Calculated properties

| crystal | symmetry | system | theory | remark | highest zone-center phonon frequency [cm⁻¹] |
|---|---|---|---|---|---|
| B2 PdMn | Pm-3m | under biaxial strain of +1.2% in the (001) plane | HSE | not the ground state; without LO-TO splitting | 200 |
| Zn3PbSe2Te2 | Amm2 | fixed PbCd3Se2Te2 cell | r²SCAN | without LO-TO splitting | 162 |
| TiPbF6 | Fm-3m | - | GGA-PBEsol | without LO-TO splitting | 622 |
| D019 SnNi3 | - | under biaxial strain of -0.8% in the (10-10) plane | r²SCAN | without LO-TO splitting | 280 |
| Ga2Au2S3Se | C2 | - | PET-OMAD-S (machine-learned potential) | without LO-TO splitting | 340 |
| Ce2N2Se | P-3m1 | -3% biaxial strain in the (0001) plane | r²SCAN | without LO-TO splitting | 453 |
| Au2AgZn | P4mm | - | PET-MAD-S 1.6 (machine-learned potential) | doubtful: it relaxed to a cell whose proportions differ from the given one's by over 8%; without LO-TO splitting | 165 |
| PtSnHf2Se8 | P3m1 | - | rVV10 | without LO-TO splitting | 239 |
| Al2NP | Pmc21 | - | GGA-PBEsol | without LO-TO splitting | 665 |
| Mg2GeSiAs4 | I-42m | - | GGA-PBEsol | without LO-TO splitting | 387 |
| Zn2Cu2Ca3P4 | P-3m1 | uniaxial strain ∥ [0001]: -4.5% | GGA-PBEsol | without LO-TO splitting | 324 |
| Al5PAs4 | I-4 | - | r²SCAN | without LO-TO splitting | 410 |
| Ir4N | Pm-3m | - | optB86b-vdW | without LO-TO splitting | 233 |
| AgLa2F8 | C2/m | - | HSE | without LO-TO splitting | 443 |
| AlSc6N7 | I4/mmm | - | PET-OMAD-S (machine-learned potential) | without LO-TO splitting | 770 |
| Bi4Rh4Se3S | R3 | +1.6% [11-20] uniaxial strain, lateral dimensions fixed | PET-OMAD-S (machine-learned potential) | without LO-TO splitting | 282 |